DFT results

* clean Ru(0001) surface, surface Ru atom (bonded to H and 9 Ru, and to C of the adsorbate; level with the adsorbate-free surface's top heavy atom; one of 4 alike) beside intact adsorbed HfCp2Me2, coverage 0.99 per nm²: RPBE ΔSCF on r2SCAN+rVV10 geometries (remark: its lab check passed, but had no case like this; partly dissociated, with a bond stretched by over 18%) Ru 3d5/2 binding energy (referenced to the Fermi level, calibrated to one measured line) 279.75 eV, Ru 3d5/2 chemical shift referenced to the substrate's own Ru 3d5/2 line -0.25 eV